First-principles data

1. monoclinic RbCuCl4 (C2/c, monoclinic): r2SCAN+rVV10 distance to the next valence band 0.00 eV
2. tetragonal CdSiN2 (I-42d, tetragonal): r²SCAN distance to the next valence band 0.30 eV
3. monoclinic C15H14ClN (Cc, monoclinic): r2SCAN+rVV10 distance to the next valence band 0.00 eV
4. Cd2OS (Cmc21): r²SCAN distance to the next valence band 0.00 eV
5. HgZnS2 (Pmc21): r²SCAN distance to the next valence band 0.04 eV
6. paraelectric Sn2P2S6: r²SCAN distance to the next valence band 0.00 eV
7. trigonal ordered Hg0.5Zn0.5CrO4 (P-3m1, trigonal): r²SCAN distance to the next valence band 0.00 eV
8. monoclinic RbKNaBr3 (P21/m, monoclinic): r2SCAN+rVV10 distance to the next valence band 0.00 eV